Simulation summary

We ran r2SCAN+SOC on orthorhombic TaTiNbMo5 [Fmm2] (remark: doubtful: it includes the strain energy of another functional's geometry) and found that its mixing enthalpy with respect to I4/mmm TaNb2Mo5 and I4/mmm TaTi2Mo5 is -10.30 meV per atom.